Within r2SCAN, ZnCuBa$_2$ in #194 is found to have a formation enthalpy of -0.1 eV/atom.

Au$_3$PdHf$_2$ in #99 was studied in r2SCAN-L (remark: doubtful: it includes the strain energy of another functional's geometry), where its formation enthalpy equals -0.6 eV/atom.

MnAsSe4 in C2/m was studied in rVV10, where its formation enthalpy equals -0.2 eV/atom.

Within LDA, CdMg$_3$Te$_4$ in #221 is found to have a formation enthalpy of -0.7 eV/atom.

Within HSE06, Sc2CS in P63/mmc (remark: doubtful: it includes the strain energy of another functional's geometry) is found to have a formation enthalpy of -1.5 eV/atom.

MgZnCdS2Se in Cc was studied in HSE06, where its formation enthalpy equals -1.1 eV/atom.

CuIr$_2$Zr in #123 was studied in HSE06, where its formation enthalpy equals -0.6 eV/atom.

Si$_2$SeS in #1 was studied in PET-OMAD-S (machine-learned potential) (remark: doubtful: it includes the strain energy of another functional's geometry), where its formation enthalpy equals -0.4 eV/atom.

In$_2$Al$_4$PSb$_5$ in #39 was studied in r2SCAN, where its formation enthalpy equals -0.3 eV/atom.

Pt$_2$FeTi in #139 was studied in PET-OMat-S (machine-learned potential), where its formation enthalpy equals -0.7 eV/atom.

Within WC, Ni$_2$PdSi$_2$ in #127 (remark: doubtful: it includes the strain energy of another functional's geometry) is found to have a formation enthalpy of -0.6 eV/atom.

Within SG4, La4RuCu2Au in Pmm2 is found to have a formation enthalpy of -0.3 eV/atom.

Within HSE06, Sc$_2$TeS in #160 (remark: doubtful: it includes the strain energy of another functional's geometry) is found to have a formation enthalpy of -1.7 eV/atom.

Within PET-OMat-S (machine-learned potential), AgMg$_2$BaSi in #107 is found to have a formation enthalpy of -0.3 eV/atom.

AlSc$_6$N$_7$ in #12 was studied in mBEEF (remark: doubtful: it includes the strain energy of another functional's geometry), where its formation enthalpy equals -1.9 eV/atom.

SnCa$_3$ in #194 was studied in mBEEF (remark: doubtful: it includes the strain energy of another functional's geometry), where its formation enthalpy equals -0.4 eV/atom.

Al$_2$Ga$_3$N$_3$As$_2$ in #8 was studied in r2SCAN, where its formation enthalpy equals -0.6 eV/atom.

A sheet of ScSbSe3 in R3m (1 layer) was studied in LDA, where its formation enthalpy equals -0.9 eV/atom.

Within r2SCAN, Zn$_2$PSb$_3$ in #36 is found to have a formation enthalpy of 0.0 eV/atom.

Within HSE06, TiCdTeO$_6$ in #149 is found to have a formation enthalpy of -1.8 eV/atom.

Within MACE-MPA-0 (machine-learned potential), Zn$_3$LaSi in #107 is found to have a formation enthalpy of -0.5 eV/atom.

Within PET-OMAD-S (machine-learned potential), La4Te2SeS in P2/m is found to have a formation enthalpy of -1.7 eV/atom.

Within OFR2, Bi$_5$Se$_8$ in #216 (remark: doubtful: it includes the strain energy of another functional's geometry) is found to have a formation enthalpy of -0.3 eV/atom.

HfZrO3 in C2/m was studied in PBEsol, where its formation enthalpy equals -3.0 eV/atom.